RhCsTe2 (R-3m)
functional: BEEF-vdW
remark: without LO-TO splitting
ω_max(Γ): 180 cm^-1

Ni2FeMn3 (P4/mmm)
functional: SevenNet-l3i5 (machine-learned potential)
remark: doubtful: it relaxed to a cell whose proportions differ from the given one's by over 8%; without LO-TO splitting
ω_max(Γ): 280 cm^-1